{"compound": "Nb4Mn6CoSi(11-22) surface", "space_group": "P-3m1, #164", "system": "non-spin-polarized", "method": "GGA-PBEsol", "work function Φ [eV]": 4.47}